Simulation summary

| Compound | Symmetry | System | Theory | Remark | Substitution energy [eV] |
|---|---|---|---|---|---|
| CoTa₂ | No. 140 | Cd atom occupying a Ta lattice site (CdTa), 1 out of 16 | r²SCAN | - | 1.6 |
| MoNb₆Sn | No. 200 | Pb atom occupying a Sn lattice site (PbSn), 1 out of 4 | r²SCAN | - | 1.0 |
| AcAsAuH | No. 156 | Mg atom occupying an Au lattice site (MgAu), 1 out of 8 | PBEsol | - | -0.1 |
| V7Pt | Im-3m | Fe substituting for Pt, 1 in 4 | BEEF-vdW | doubtful: it includes the strain energy of another functional's geometry | 0.7 |
| ordered chalcopyrite P₂SnZn | - | N atom occupying a P lattice site (NP), 1 out of 16 | PBEsol | - | 1.1 |
| GeSi₂ | No. 194 | Sb atom occupying a Ge lattice site (SbGe), 1 out of 12 | r²SCAN | - | 1.1 |
| AlB2-type ZrB2 | P6/mmm | Ru substituting for Zr, 1 in 8 | LDA | doubtful: it includes the strain energy of another functional's geometry | 4.1 |
| InNbO4 | P2/c | P substituting for In, 1 in 4 | vdW-DF-cx | doubtful: it includes the strain energy of another functional's geometry | 1.8 |
| FeMn₂Sn₃ | No. 65 | Al atom occupying a Sn lattice site (AlSn) (site 1 of 2), 1 out of 18 | PBEsol | - | 0.2 |
| B11 AgTi | No. 129 | Fe atom occupying an Ag lattice site (FeAg), 1 out of 16 | r²SCAN | - | 0.9 |
| Cd₅S₄Se₂Zn | No. 1 | Br atom occupying a S lattice site (BrS) (site 1 of 4), 1 out of 8 | r²SCAN | - | 1.1 |
| TlSe-type In₀.₅Ga₀.₅Te | - | Pb atom occupying an In lattice site (PbIn), 1 out of 8 | r²SCAN | - | 0.2 |
| 4H(a)-Se₂Ta | - | Sr atom occupying a Ta lattice site (SrTa) (site 3 of 3), 1 out of 16 | rVV10 | - | 1.3 |
| Ba₃BiO | No. 166 | Si atom occupying a Bi lattice site (SiBi), 1 out of 7 | r2SCAN+D4 | - | 1.6 |
| Sc4PAsSb2 | P2/m | Se substituting for As, 1 in 4 | r2SCAN+SOC | doubtful: it includes the strain energy of another functional's geometry | -0.8 |
| ordered Mg₀.₁₂₅Cd₀.₃₇₅Hg₀.₅Te | No. 6 | Zn atom occupying a Hg lattice site (ZnHg) (site 1 of 4), 1 out of 8 | HSE06 | - | -0.6 |
| Au₃O₄ | No. 14 | Pd atom occupying an Au lattice site (PdAu) (site 2 of 2), 1 out of 12 | HSE06 | doubtful: it includes the strain energy of another functional's geometry | -1.9 |
| MoNNa₅O₄ | No. 63 | P atom occupying a N lattice site (PN), 1 out of 4 | r²SCAN | - | 0.8 |
| AlGa₄InP₆ | No. 5 | Cd atom occupying an In lattice site (CdIn), 1 out of 4 | PET-MAD-S 1.6 (machine-learned potential) | - | 0.7 |
| CaGe₂PdPt | No. 67 | In atom occupying a Ge lattice site (InGe) (5-fold site), 1 out of 12 | SOGGA11 | doubtful: it includes the strain energy of another functional's geometry | 0.6 |
| chalcopyrite AgAlS₂ | No. 122 | B atom occupying an Al lattice site (BAl), 1 out of 10 | r²SCAN | - | 2.5 |
| AlLaTe₂ | No. 6 | P atom occupying a Te lattice site (PTe) (next to 1 Al), 1 out of 12 | PET-OMAD-S+D3(BJ) (machine-learned potential) | - | 0.2 |
| As₂AuCs₅ | No. 166 | Ni atom occupying an Au lattice site (NiAu), 1 out of 4 | PBEsol | - | 1.4 |
| BeCd₃S₄ | No. 215 | Te atom occupying a S lattice site (TeS), 1 out of 16 | r2SCAN+D3(BJ)-ATM | doubtful: it includes the strain energy of another functional's geometry | 1.2 |